Simulation summary

Compound; Symmetry; Case; Theory; Result
Sc7Te; Cmcm; Br_Te defect, 1 of 4 replaced; GAM; density of electronic states g(E) within roughly 0.4 eV on either side of the Fermi level 1.293 states/eV per atom
ordered Mg0.25Zn0.75S0.25Te0.75; Pm; -; DFT-HSE06; "calculated maximum gap around the Fermi energy 1.520 eV; calculated energy separation between the highest filled and lowest empty states 1.520 eV"
HfTa2NbC4; R3m; W_Hf defect, 1 of 4 replaced; r2SCAN-L; density of electronic states g(E) within roughly 0.4 eV on either side of the Fermi level 0.317 states/eV per atom
ordered CdSe0.125Te0.875; P3m1; Cl_Se defect, 1 of 4 replaced; DFT-HSE06; "calculated maximum gap around the Fermi energy 0.894 eV; calculated energy separation between the highest filled and lowest empty states 0.000 eV"